Calculated properties

Calculations on Zn6Te2SSe3 [C2, No. 5] with PBEsol yield an average distance from S to its 4 nearest neighbors of 2.346 Å and an average distance from Te to its 4 nearest neighbors of 2.592 Å.